Computed values

Calculations on intermetallic V2Pt3 (I4/mmm, #139) with PBEsol yield a heat of formation of -0.56 eV/atom.